Computed values

Compound, Case, Method, Remark, Formation enthalpy [eV]
hexagonal zinc(II) sulfide, "neutral H interstitial, -0.5% biaxial (0001) strain, 36-atom supercell, Zn-rich conditions", RPBE, doubtful: it includes the strain energy of another functional's geometry, 2.7